DFT results

NbP (space group I41md), +2% biaxial strain in the (001) plane, other dimensions held by MACE-MPA-0 (machine-learned potential) -> E_strained − E_unstrained 17.75 meV/atom, mean in-plane stress (negative in compression) 8.515 GPa
Ti4GeSi7 (space group C2) by DFT-PBE -> density of states within about 0.4 eV of the Fermi energy 0.350 states/eV per atom
Au3NbS2Te2 (space group Cmm2) by DFT-PBEsol -> mean atomic volume 25.1 Å3/atom
B2 KCl, keeping the TlCl lattice by DFT-PBE -> theoretical Eg (direct) 4.875 eV [observed: unstrained KCl (NaCl structure, Fm-3m): band gap = 8.5 eV (approximate value)]
CoPtNi6 (space group P4/mmm, No. 123) by DFT-PBE -> net magnetization 0.75 μB/atom
Sb2O3 (space group P-3m1) by HSE06@PBE -> theoretical Eg (direct) 1.562 eV [observed: Sb2O3 (orthorhombic, Pccn): optical gap = 3.3 eV]
Pb4SSeTe2 (space group P3m1, No. 156) by DFT-PBE -> formation enthalpy -0.36 eV per atom
Na2FeO4 (space group Cmcm, No. 63) by DFT (r2SCAN) -> largest atomic spin magnetic moment 1.300 μ_B
alpha-NaS, uniaxial strain ∥ [1-100]: -3% by DFT-PBE -> hole effective mass (harmonic mean over directions) 1.044 mₑ, E_strained − E_unstrained 3.062 meV/atom, uniaxial stress σ (positive in tension) -1.293 GPa
Sn5S2Se3 (space group R-3m, No. 166) by DFT (r2SCAN) -> formation enthalpy -0.41 eV per atom
GeSiO4 (space group Cmmm), +2% biaxial strain in the (001) plane by PET-OMat-S (machine-learned potential) -> E_strained − E_unstrained 7.643 meV/atom, mean in-plane stress (negative in compression) 6.531 GPa
GeZrO3 (space group I4/m, No. 87), at p = 0.5 GPa by DFT (LDA) -> average electron effective mass 0.43 mₑ